DFT results

At the DFT (PBEsol) level, Ca2BiH2 in I4/mmm shows a mean atomic volume of 19 Å3/atom.